DFT results

| crystal | symmetry | theory | bulk modulus [GPa] |
|---|---|---|---|
| TiV2Ir | #216 | PBEsol | 232 |